DFT results

Zr5MoN6 (C2/m) by DFT-r2SCAN -> distance between the nearest zirconium and nitrogen atoms 2.24 Å, distance between the nearest molybdenum and nitrogen atoms 2.28 Å
C16H24Cl4CuN2 (C2) by r2SCAN+rVV10 -> distance between the nearest nitrogen and hydrogen atoms 1.03 Å, distance between the nearest hydrogen and carbon atoms 1.08 Å, NN C–C separation 1.39 Å, distance between the nearest hydrogen and chlorine atoms 2.17 Å, distance between the nearest copper and chlorine atoms 2.25 Å
Fr2RbInI6 (Fm-3m) by r2SCAN+rVV10 -> distance between the nearest indium and iodine atoms 2.90 Å, distance between the nearest rubidium and iodine atoms 3.37 Å, distance between the nearest francium and iodine atoms 4.44 Å
AgBi₃La₅ (P6₃/mcm, #193) by r2SCAN+rVV10 -> distance between the nearest lanthanum and silver atoms 3.17 Å, distance between the nearest lanthanum and bismuth atoms 3.32 Å, NN La–La separation 3.37 Å
Ag₄In₇Sr₃ (C2/m, #12) by DFT-r2SCAN -> distance between the nearest silver and indium atoms 2.83 Å, distance between the nearest strontium and silver atoms 3.37 Å
O₈PuSc₂Tl (Cmmm, #65) by DFT-r2SCAN -> distance between the nearest plutonium and oxygen atoms 1.99 Å, distance between the nearest scandium and oxygen atoms 2.07 Å, distance between the nearest thallium and oxygen atoms 2.07 Å
AlBi₂FeO₆ (R3, #146) by r2SCAN+U -> distance between the nearest aluminum and oxygen atoms 1.88 Å, distance between the nearest iron and oxygen atoms 1.95 Å, distance between the nearest bismuth and oxygen atoms 2.28 Å
LaPSe₄ (P2₁/m, #11) by r2SCAN+rVV10 -> distance between the nearest phosphorus and selenium atoms 2.16 Å, distance between the nearest lanthanum and selenium atoms 2.98 Å
TiTa2Mo6 (P-31m) by DFT-r2SCAN -> NN Mo–Mo separation 2.70 Å, distance between the nearest titanium and molybdenum atoms 2.74 Å, distance between the nearest tantalum and molybdenum atoms 2.76 Å
CaMg₄ (I4/m, #87) by DFT-r2SCAN -> NN Mg–Mg separation 2.97 Å, distance between the nearest calcium and magnesium atoms 3.37 Å
RbErCdBr6 (P-31c) by r2SCAN+rVV10 -> distance between the nearest erbium and bromine atoms 2.77 Å, distance between the nearest cadmium and bromine atoms 2.78 Å, distance between the nearest rubidium and bromine atoms 3.36 Å
Al₂Br₈RbTl (R-3, #148) by r2SCAN+rVV10 -> distance between the nearest aluminum and bromine atoms 2.30 Å, distance between the nearest thallium and bromine atoms 3.34 Å, distance between the nearest rubidium and bromine atoms 3.63 Å